## monoclinic ZrHf$_5$CN$_5$ (space group Cm), -2.4% [001] uniaxial strain, lateral dimensions fixed
PBEsol results
density of states within about 0.4 eV of the Fermi energy: 0.272 states/eV per atom
E$_{strained}$ − E$_{unstrained}$: 10.67 meV/atom
tension-positive uniaxial stress: -12.77 GPa

## MnPt6Ni5 (space group P4/mmm)
PBE results
density of states within about 0.4 eV of the Fermi energy: 1.367 states/eV per atom
spin polarization near E$_F$: -35.41 %
largest on-site spin moment: 3.667 μ_B

## monoclinic GaTlMg$_{10}$ (space group C2), biaxial ε$_∥$ = -1.5%, (001) plane
PBE+D3 results
density of states within about 0.4 eV of the Fermi energy: 0.393 states/eV per atom

## orthorhombic Ti$_4$MoZr$_3$Si$_8$ (space group Pmm2)
revPBE results
density of states within about 0.4 eV of the Fermi energy: 0.618 states/eV per atom

## orthorhombic Sn$_2$Nb (space group Fddd), +2.4% [001] uniaxial strain, lateral dimensions fixed
PBEsol results
density of states within about 0.4 eV of the Fermi energy: 0.541 states/eV per atom
E$_{strained}$ − E$_{unstrained}$: 7.367 meV/atom
tension-positive uniaxial stress: 4.304 GPa

## monoclinic ordered Hf$_{0.125}$Ti$_{0.875}$Si$_{0.875}$Ge$_{0.125}$ (space group Pm)
PBEsol results
density of states within about 0.4 eV of the Fermi energy: 0.390 states/eV per atom

## orthorhombic ordered TiPtGe$_{0.5}$Si$_{0.5}$ (space group Pmn2$_1$)
LDA results
remark: doubtful: the average over energy may be far from the value at the Fermi level itself, and can even change the other way
density of states within about 0.4 eV of the Fermi energy: 0.468 states/eV per atom

## orthorhombic NbTiSi$_4$ (space group Pmma)
LAK results
density of states within about 0.4 eV of the Fermi energy: 0.319 states/eV per atom

## trigonal InBPAs (space group P3m1)
r2SCAN results
density of states within about 0.4 eV of the Fermi energy: 0.349 states/eV per atom

## Hf5As5O2 (space group C2/m)
PBE results
density of states within about 0.4 eV of the Fermi energy: 0.390 states/eV per atom

## monoclinic Al$_3$B$_5$As$_8$ (space group Cm), biaxial ε$_∥$ = -2%, (010) plane
vdW-DF results
density of states within about 0.4 eV of the Fermi energy: 0.050 states/eV per atom

## rhombohedral Ni$_4$CaS$_8$ (space group R-3m)
r2SCAN results
remark: not the ground state
density of states within about 0.4 eV of the Fermi energy: 0.374 states/eV per atom
spin polarization near E$_F$: 46.40 %
largest on-site spin moment: 1.268 μ_B

## monoclinic ordered MoSe$_{0.5}$Te$_{1.5}$ (space group P2$_1$/m)
LDA (VWN) results
density of states within about 0.4 eV of the Fermi energy: 0.358 states/eV per atom

## tetragonal Cu$_2$CdSr$_2$Bi$_2$O$_8$ (space group I4/mmm)
PBE+D3(BJ) results
remark: doubtful
density of states within about 0.4 eV of the Fermi energy: 0.168 states/eV per atom

## cubic Mn$_2$Y$_2$S$_7$ (space group Fd-3m), spins antiparallel between neighbouring (001) planes
PBEsol results
density of states within about 0.4 eV of the Fermi energy: 0.263 states/eV per atom
largest on-site spin moment: 2.819 μ_B
ΔE vs. FM start: -25.20 meV per Mn atom

## rhombohedral Mn$_3$ZnMgLiO$_8$ (space group R3m)
optB88-vdW results
density of states within about 0.4 eV of the Fermi energy: 0.232 states/eV per atom
spin polarization near E$_F$: -91.77 %
largest on-site spin moment: 2.421 μ_B